Crystal  Method  Remark  Segregation energy relative to the most stable site in bulk Cu (negative = favourable) [eV]
S diffusion along the Σ17 (410)[001] symmetric tilt grain boundary in fcc Cu  r2SCAN  this method missed its lab check  -1.04